DFT results

[HSE06] Mg4Au4GaHg3 (space group P-43m): formation energy = -0.30 eV/atom
[HSE06] NiCu2Al4 (space group I4/mmm) (remark: doubtful: it includes the strain energy of another functional's geometry): formation energy = -0.30 eV/atom
[GGA-PBEsol] Be4TeO3 (space group P-43m): formation energy = -1.49 eV/atom
[r²SCAN] Lu2Ga (space group I4/mmm): formation energy = -0.43 eV/atom
[GGA-PBEsol] CaCoSn (space group P4/nmm): formation energy = -0.35 eV/atom
[TPSS] MgHfZn2 (space group Fm-3m): formation energy = -0.12 eV/atom
[PET-MAD-S 1.6 (machine-learned potential)] ScTeSe (space group Cm): formation energy = -1.32 eV/atom
[r²SCAN+D3(BJ)] Hf2Au3Li (space group P4mm): formation energy = -0.44 eV/atom
[rVV10] Pb4F4I3Br (space group I4mm): formation energy = -1.80 eV/atom
[MACE-MPA-0 (machine-learned potential)] HfSn2GeO8 (space group P2/m): formation energy = -2.24 eV/atom
[HSE06] CaHfSb (space group P4/nmm): formation energy = -0.76 eV/atom
[LDA] YCd2SbO6 (space group R3): formation energy = -2.15 eV/atom